Calculations on a substitutional Ag impurity at the Al site in zinc aluminate spinel (6.25% Ag) with r2SCAN+D4 yield a total spin magnetic moment of the cell of 2 Bohr magnetons and a largest local spin magnetic moment μ_spin of 0.772 Bohr magnetons.
Calculations on a substitutional Ni impurity at the Pt site in L12-ordered Pt₃Co (1 in 24) with PBEsol (remark: doubtful) yield a total spin magnetic moment of the cell of 22.38 Bohr magnetons.
With DD-r2SCANH, we obtain for Sn substituting for Bi (12-fold site) in Ba5Bi2O2 [P4/mmm] (1 in 8) a total spin magnetic moment of the cell of 1 Bohr magnetons and a largest local spin magnetic moment μ_spin of 0.430 Bohr magnetons.
Calculations on a substitutional Mo impurity at the Zn site in monoclinic zinc tungstate [P2/c, monoclinic] (1 in 4) with r²SCAN yield a total spin magnetic moment of the cell of 4 Bohr magnetons and a largest local spin magnetic moment μ_spin of 1.845 Bohr magnetons.
Calculations on a neutral vacancy on the Al sublattice in orthorhombic Al₂CaS₂Se₂ [Cccm, orthorhombic] (56-atom cell) with optB88-vdW yield a total spin magnetic moment of the cell of 1 Bohr magnetons and a largest local spin magnetic moment μ_spin of 0.545 Bohr magnetons.
Calculations on a substitutional N impurity at the O site in cubic HfMg₂O₄ [Fd3̄m, cubic] (12.5% N) with r2SCAN+SOC yield a total spin magnetic moment of the cell of 0.999 Bohr magnetons, a largest local spin magnetic moment μ_spin of 0.556 Bohr magnetons and a maximum magnitude of the site-projected orbital moment of 0.026 Bohr magnetons.
With GAM, we obtain for a substitutional In impurity at the Zn site in a sheet of ZnSnS₂ (1 in 8) a total spin magnetic moment of the cell of 1 Bohr magnetons and a largest local spin magnetic moment μ_spin of 0.178 Bohr magnetons.
With r²SCAN, we obtain for a substitutional Se impurity at the S site (site 1 of 3) in hexagonal GaMnLa₃S₇ [P6₃, hexagonal] (1 in 14) (remark: not the ground state) a total spin magnetic moment of the cell of 10 Bohr magnetons and a largest local spin magnetic moment μ_spin of 4.412 Bohr magnetons.
Calculations on neutral H at an interstitial site in trigonal Zn₈SeTe₇ [P3m1, trigonal] (48-atom cell) with r2SCAN0 (remark: doubtful) yield a total spin magnetic moment of the cell of 0.000 Bohr magnetons and a largest local spin magnetic moment μ_spin of 0.033 Bohr magnetons.
With MGGAC, we obtain for a substitutional Y impurity at the vanadium site (site 1 of 3) in monoclinic V₃Ba₂O₉ [P2₁, monoclinic] (1 in 6) a total spin magnetic moment of the cell of 0.021 Bohr magnetons and a largest local spin magnetic moment μ_spin of 0.002 Bohr magnetons.
Calculations on Hf substituting for K in KNbO3 [Pm] (1 in 6) with LDA (remark: doubtful) yield a total spin magnetic moment of the cell of 0.223 Bohr magnetons and a largest local spin magnetic moment μ_spin of 0.038 Bohr magnetons.
Calculations on Ga substituting for Zn (site 1 of 3) in Cd2HgZn3S6 [P3m1] (1 in 12) with r²SCAN (remark: doubtful: the moment doesn't fit the electron count, so bands are partly filled on this k-mesh) yield a total spin magnetic moment of the cell of 0.556 Bohr magnetons and a largest local spin magnetic moment μ_spin of 0.107 Bohr magnetons.